Simulation summary

CuBe$_{2}$GaTe$_{4}$ [I-42m] by r2SCAN+rVV10 → theoretical density 5.58 g/cm³, energy above the convex hull of competing phases 18 meV per atom, cohesive energy 3.49 eV atom⁻¹